Simulation summary

Compound  Space group  System  Theory  Result
Fe3Al2Si3  P-1  Se substituting for Si (11-fold site), 1 in 12  PBEsol  net spin moment of the cell 2 μB; largest spin moment on one atom 0.419 μB
NbW2Mo3  Cmmm, orthorhombic  neutral W monovacancy (VW), 36-atom cell  PBEsol  density of states within about 0.4 eV of the Fermi level 0.587 states/eV per atom
ZnInAsSe  R3m  (11-20) surface, 8.3 Å film  r2SCAN  electron affinity 3.9 eV
ZrWSi  -  (001) slab, about 8 Å thick (on the ordered crystal's own axes)  vdW-DF-cx  calculated band gap 0.0 eV